{"formula": "Co", "sg": "Im-3m", "xc": "r²SCAN", "Co 3d partial density of states at the Fermi level per eV per Co atom": 0.83}
{"formula": "Mg1 Pd4 Sc2 Zn1", "sg": "R-3m", "xc": "r²SCAN", "electron occupation of the 3d subshell per scandium atom": 1.8, "Sc 3d-band center vs. EF (occupied states) [eV]": -2.69, "electron occupation of the 4d subshell per palladium atom": 9.4, "Pd 4d-band center vs. EF (occupied states) [eV]": -3.49, "electron occupation of the 3d subshell per zinc atom": 10, "Zn 3d-band center vs. EF (occupied states) [eV]": -7.29}
{"formula": "Al6 Fe5 Mn1", "sg": "Cmmm", "xc": "r²SCAN", "volume [Å³/atom]": 13.0}
{"formula": "Cl6 Cs1 Cu1 Rh1", "sg": "C2", "xc": "r²SCAN+rVV10", "calculated energy gap [eV]": 0.66}